HfTiNb2Ru4 (P4/mmm)
functional: GGA-PBE
compression modulus: 220 GPa

orthorhombic HfB (Cmcm)
functional: GGA-PBE
compression modulus: 196 GPa

SrPd2Sb2 (P4/nmm)
functional: r²SCAN+rVV10
compression modulus: 88 GPa

tetragonal Bi2InPd2 (I4/mmm)
functional: r²SCAN
compression modulus: 59 GPa

orthorhombic CuBiSrTe3 (Cmcm)
functional: r²SCAN+rVV10
compression modulus: 43 GPa

Ti6CSb2N (Fm-3m)
functional: GGA-PBE
compression modulus: 148 GPa

L10 IrV
functional: GGA-PBE
compression modulus: 276 GPa

hexagonal Ni2Re3V (P-62m)
functional: r²SCAN
compression modulus: 305 GPa